Computed values

crystal  case  method  Zn-C distance (forming bond) [Å]  Zn-C Mayer bond order (forming bond)
saddle point for the gas-phase Sn(C2H5)(CH3)3 + Zn(C2H5)2 → Sn(C2H5)2(CH3)2 + Zn(C2H5)(CH3) ligand-exchange reaction  on the singlet potential energy surface  ωB97X-D3(BJ)  2.11  0.67